Computed values

- amorphous oxide with a metal composition of In:Ga:Zn = 3:1:2, Ga atom (bonded to 4 O; 3.87 Å from the defect) at interstitial H (charge +1; as a hydroxyl; nearest metals Zn at 2.3 Å, Zn at 2.3 Å, In at 2.6 Å, In at 2.9 Å and In at 3.0 Å): HSE06 on r2SCAN geometries (remark: such values missed their lab check; a learned potential made the glass) nuclear quadrupole coupling constant C_Q of ⁷¹Ga -16.5 MHz
- hydroxylated monoclinic ZrO2 (-111) surface with a bridging OH density of 4.5 nm⁻², reaction O-H* + Ru(PhEt)(Et-chd) → O-Ru(Et-chd)(PhEt·H)* (Ru(PhEt)(Et-chd) = (1-ethyl-1,4-cyclohexadiene)(ethylbenzene)ruthenium), 1.33 nm² cell, gas at 10 Pa: transition-state theory on HSE06-D3(BJ)//r2SCAN+rVV10 (remark: r2SCAN+rVV10 missed its lab check on sticking probabilities; a higher saddle may lie on the way; a lower path may exist; the product can fall back, so it assumes a further step that takes 1 s; with estimated vibrations) log₁₀ of the net reaction rate per surface site (s⁻¹) at 150 °C, side reactions ignored -15.3, log₁₀ of the net reaction rate per surface site (s⁻¹) at 250 °C, side reactions ignored -14.7, log₁₀ of the net reaction rate per surface site (s⁻¹) at 350 °C, side reactions ignored -14.8, log₁₀ of the net reaction rate per surface site (s⁻¹) at 450 °C, side reactions ignored -14.9
- the reaction Ru(PF3)5* → Ru(PF3)4* + PF3* on Ru(0001) precovered with 3.8 N per nm², 1.59 nm² cell: harmonic transition-state theory on RPBE//rev-vdW-DF2 (remark: an adsorbed state may be short-lived; the barrier may be too high, as the path starts above the reactants' lowest state; further bonds break past the saddle) log10 of the reverse rate coefficient in s⁻¹ per surface site at 300 °C, for unit coverages of the reacting species -11.9
- amorphous SiO2 with 4.1 OH per nm², reaction O-H* + Hf(NMe2)4 → O-Hf(NMe2)3* + HNMe2 (Hf(NMe2)4 = tetrakis(dimethylamido)hafnium) at a full inhibitor layer of methanesulfonic acid (bound by MeSO3H + OH* → CH3SO3* + H2O; 3.4 per nm²), 1.45 nm² cell: r2SCAN+rVV10 (remark: not checked against measurements; one patch of a glass that a learned potential made; the slab has a lower form) ΔE_rxn (separated reactants → separated products) -0.51 eV
- alpha-Al2O3 (space group R-3c), N on O's site next to N on O's site, charge +2, spin 1, about C1 symmetry, nucleus: Al with 5 O at 1.85 to 1.97 Å and 1 N at 2.01 Å, 2.79 Å from the atom with the most spin: r2SCAN on HSE06 geometries aluminum-27 nuclear quadrupole coupling eQV_zz/h 3.35 MHz, spin density integrated over the atom's Voronoi cell 0.034 electrons
- a shorted capacitor of tetragonal (P4mm) BaTiO3 (001) between TiN(001) electrodes, 17 cation planes thick, ending in BaO, rock-salt TiN strained to fit the film, abrupt single-domain model, planes counted from the interface that the polarization points away from: r2SCAN+rVV10 (remark: not checked against measurements; the electrode is strained by up to 6.1%) average cation charge from Bader analysis in cation layer 7 1.56 e, average cation charge from Bader analysis in cation layer 8 2.28 e, average cation charge from Bader analysis in cation layer 9 1.56 e, average cation charge from Bader analysis in cation layer 10 2.28 e, average cation charge from Bader analysis in cation layer 11 1.56 e, average cation charge from Bader analysis in cation layer 12 2.28 e
- Si (Fd-3m) substitutionally doped with 1.5×10²¹ cm⁻³ Pb (3.12 at.%), periodic array of neutral dopants, at the undoped r2SCAN lattice, no spin-orbit coupling: TASK on r2SCAN geometries (remark: not checked against measurements) host-band free-carrier density normalised to the dopant density 0.00
- clean (110) surface of tungsten, reaction SiMe2(C2H4CF3)(NMe2) → SiMe2(C2H4CF3)* + NMe2* (SiMe2(C2H4CF3)(NMe2) = (dimethylamino)dimethyl(3,3,3-trifluoropropyl)silane), 1.13 nm² cell, gas at 10 Pa: transition-state theory on r2SCAN+rVV10 (remark: this method missed its lab check on sticking probabilities; a lower path may exist; crowded by its periodic images; with estimated vibrations) log10(ν / s⁻¹) of the reaction out of the adsorbed state at 250 °C 11.8, log10(k/s⁻¹) from the adsorbed state at 250 °C 6.9
- gas-phase adduct of CuI with NH3 preceding oxidative addition to form CuH(NH2)I, singlet: ωB97X-D3(BJ) relative entropy at 298 K and 1 bar (vs. separated reactants) -136.2 J/(mol K), sum of Hirshfeld charges on the atoms of the first reactant -0.23 e
- an O vacancy with added H near the interface of amorphous HfO2 on amorphous SiO2, 0.3 Å into the amorphous HfO2 from interface 1: HSE06 hybrid DFT (remark: one site in one model; the passivant doesn't stay bonded at the defect; this method missed its lab check) Fermi contact coupling of 177Hf at the atom carrying the most spin, charge state +2 76.5 MHz
- ZrCl4 adsorbed on amorphous HfO2 with 6.7 OH per nm², coverage 0.84 per nm², intact: HSE06-D3//r2SCAN+rVV10 (remark: not checked against measurements; one small patch, and a learned potential made the glass; a bond of the surface opens) binding energy to the surface (negative if bound) -2.93 eV
- adsorbed CH3N(CH)CH2CN(CH3)CH3 on Ni(111): rev-vdW-DF2 net charge of the adsorbed species by Bader analysis -0.53 e, adsorbate-induced work function change, one adsorbate per 0.85 nm² -1.80 eV, upper end of the adsorbate's harmonic vibrational spectrum 3014 cm⁻¹
- dissociation step *CHCHC → *CHC + *CH on the (0001) facet of Co: optB88-vdW//rev-vdW-DF2 (remark: the same calculation in rev-vdW-DF2 missed its lab check; the barrier may be too low, as DFT didn't follow the whole path) barrier height from the adsorbed reactant to the transition state 0.88 eV
- P at the Ir(111)/TiN(111) coincidence interface with N-terminated TiN, most stable site, one solute atom per 1.02 nm², matched at 16:13 surface cells, rotated by 13.9°, TiN strained by 0.8% and 0.8%: r2SCAN meta-GGA (remark: an idealized interface, with no sites tried inside the TiN) distance between the phosphorus solute and its closest nitrogen neighbor 1.66 Å, distance between the phosphorus solute and its closest iridium neighbor 2.22 Å, net atomic charge of the P solute (Bader) 1.19 e, Voronoi volume of the P solute 14.5 Å^3
- WSi2 (space group I4/mmm): PBEsol on rescaled r2SCAN geometries (remark: not checked against measurements) bulk ballistic G/A along [010] (T = 300 K) 0.136 ×10¹⁵ S/m²
- β-Si3N4, As(N) defect, charge -1, spin 1/2, on the N site with 3 Si at a mean 1.74 Å, about C1 symmetry, nucleus: N with 3 Si at 1.71 to 1.76 Å, 1.76 Å from the atom with the most spin: r2SCAN on HSE06 geometries (remark: this charge is never the stable one; in a test radical the isotropic part was over 25% off the all-electron value) isotropic hyperfine parameter A_iso of ¹⁴N 83.7 MHz, nitrogen-14 anisotropic hyperfine parameter (A∥ − a)/2 3.66 MHz
- hexagonal La2O3, P(i) migration, path: the lowest for long-range travel within one plane, charge -1: r2SCAN meta-GGA (remark: not checked against measurements) ΔP_min, lowest principal value of the transition-state elastic dipole tensor less the orientational average of the ground-state one (P > 0 for expansion) -11.3 eV, ΔP2 (ΔP1 ≤ ΔP2 ≤ ΔP3), principal values of the saddle-point elastic dipole minus the orientation-averaged ground-state dipole, positive = expansive -5.9 eV, largest principal value of the saddle-point elastic dipole tensor relative to the orientationally averaged ground-state dipole tensor (positive for lattice expansion) 11.2 eV
- Ti(NH2)Br2 adsorbed on N/Ti-terminated TiN(100): rev-vdW-DF2 shortest adsorbate-to-substrate Ti–N bond distance 1.95 Å, shortest Ti_ads–Ti_surf distance 2.86 Å, shortest adsorbate-to-substrate Br–Ti bond distance 2.85 Å, shortest adsorbate-to-substrate N–Ti bond distance 2.17 Å, d(Ti–Br) in the adsorbate 2.46 Å, d(Ti–N) in the adsorbate 2.01 Å
- an isolated pair of neutral K and V atoms, lowest electronic state found, relative to the separate atoms: scalar-relativistic Hartree-Fock (remark: not checked against measurements) interaction potential at an internuclear distance of 1.8 Å 6.109 eV, interaction potential at an internuclear distance of 2 Å 3.716 eV, interaction potential at an internuclear distance of 2.2 Å 2.463 eV, interaction potential at an internuclear distance of 2.4 Å 1.674 eV, interaction potential at an internuclear distance of 2.6 Å 1.169 eV
- amorphous InGaZnO4 (cooled at 270 K/ps), O atom (bonded to 3 In; 2.83 Å from the defect) at an O vacancy (charge +2; the missing O was bonded to 3 In and 1 Ga; nearest metals In at 2.2 Å, In at 2.3 Å, Ga at 2.3 Å, In at 2.7 Å and In at 3.4 Å): r2SCAN meta-GGA (remark: such values missed their lab check; a learned potential made the glass; the structure isn't a minimum in HSE06) ¹⁷O NMR quadrupolar coupling parameter C_Q 3.77 MHz, η (EFG) 0.42
- the gas-phase reaction Cu(iPr-amd) + H2O → Cu(OH) + HiPr-amd, iPr-amd: N,N'-diisopropylacetamidinato: CCSD(T)//PBE0-D3(BJ) (remark: not checked against measurements; a large T1 diagnostic) molar enthalpy of reaction, Δ_rH_m, at 298 K 70.6 kJ mol⁻¹
- 180° ferroelectric domain wall lying in the (10-10) plane of wurtzite AlN, the zigzag inversion boundary IDB*, at +4% biaxial strain across the polar axis: r2SCAN+rVV10 (remark: this method missed its lab check) expansion perpendicular to the domain wall 4 pm
- adsorbed CH3N(CH)CH on Ir(111): rev-vdW-DF2 net charge of the adsorbed species by Bader analysis -0.07 e, adsorbate-induced work function change, one adsorbate per 1.03 nm² -1.38 eV, upper end of the adsorbate's harmonic vibrational spectrum 3056 cm⁻¹
- rhodium silicide (RhSi) (space group P2_13), vacancy-mediated Si self-diffusion jump, 2.9 Å jump with fractional vector 0.18, 0.32, 0.5: RPBE + a wind-force scattering model (remark: the same calculation in r2SCAN missed its lab check; the scattering model may not suit this case; may be far off, as the crystal has few carriers; its sign is often wrong in transition metals) electron-wind coefficient K = Z*_wind ρ for current along the jump (negative for a push along the electron flow) 67 μΩ cm
- hydroxylated wurtzite ZnO(0001), with 5.6 bridging OH per nm², surface Zn atom (bonded to 4 O; 1.3 Å below the adsorbate-free surface's top heavy atom; one of 2 alike) beside intact adsorbed acetic acid, coverage 0.92 per nm²: PBEsol ΔSCF on r2SCAN+rVV10 geometries (remark: the slab has an unscreened polarization field; the slab's own field lowers the top's lines by roughly 0.2 eV against the substrate's; its calibration, in a metal, may not carry over; at best metastable, as a reacted form is lower; a bond of the surface opens) BE(Zn 2p3/2) relative to E_vac of the surface prior to adsorption (single-line experimental calibration) 1024.45 eV
- the reaction TiBr4* + AlCl3* → AlBrCl3* + TiBr3* on Al-terminated Al3Ti(110): rev-vdW-DF2 (remark: this method missed its lab check; the program warned about an electronic state; close to its periodic image, so may depend on the cell's size) ΔE‡ from the separately adsorbed reactants 0.98 eV
- gas-phase dissociative electron attachment e⁻ + SiMe(NH2)2 → SiMe(NH2) + NH2⁻: PBE0-D3(BJ)//ωB97X-D3(BJ) (remark: not checked against measurements) thermochemical threshold at 0 K 2.34 eV
- bare monoclinic WO3(001) substrate, ordered monolayer of the thiol C18H38S (R-SH → RS* + H*, R = octadecyl, H* on a surface anion): BEEF-vdW on rev-vdW-DF2 geometries (remark: this kind of calculation missed its lab check; at one density or more, protons moved, so the layer isn't quite the equation's product) surface coverage giving the lowest energy per molecule, out of 1.84 and 3.69 3.69 molecules/nm²
- reaction CH2C* → CH2* + C* on Mo/Si-terminated tetragonal MoSi2(110): r2SCAN+rVV10//rev-vdW-DF2 (remark: the same calculation in rev-vdW-DF2 missed its lab check) barrier height from the adsorbed reactant to the transition state 1.93 eV
- gaseous Zr(NHMe)4, name: tetrakis(methylamido)zirconium: ωB97X-D3(BJ) ZPE correction 5.825 eV
- coherent Ir(111)/Ru(0001) interface doped with O, one solute atom per 0.77 nm², matched at 1:1 surface cells, rotated by 0°, Ru strained by 0.5% and 0.5%: r2SCAN meta-GGA (remark: this method missed its lab check; an idealized interface, with no sites tried inside the Ru; the conductor would break within itself first) Δ(2γ_int) per solute atom in the Rice-Wang model, solute on the Ru fracture surface (negative = embrittling) -4.25 eV, W_sep(segregated) − W_sep(clean), solute on the Ru free surface -0.89 J/m²
- gas-phase reaction WCl2(NH2)4 → WCl2(NH2)3 + NH2: a collision-limit estimate on ωB97M(2)//PBE0-D3(BJ) (remark: not checked against measurements) log10 of an upper bound on the high-pressure rate constant in s⁻¹ at 200 °C -4.0, log10 of an upper bound on the high-pressure rate constant in s⁻¹ at 300 °C -0.1, log10 of an upper bound on the high-pressure rate constant in s⁻¹ at 400 °C 2.6